According to LAK on r2SCAN geometries, a Ga atom (bonded to 4 O; 3.66 Å from the defect) at an O vacancy holding one H (charge +1; as H on metal; the missing O was bonded to 1 In, 1 Ga and 2 Zn; nearest metals Zn at 1.7 Å, Zn at 1.9 Å, Ga at 2.2 Å, In at 2.5 Å and Zn at 3.1 Å) in InGaZnO$_{4}$ (amorphous, low density, 4.75 g/cm³) (remark: such values missed their lab check; a learned potential made the glass; the sign means little, as η is near 1) has a C_Q(⁷¹Ga) of -28.0 MHz.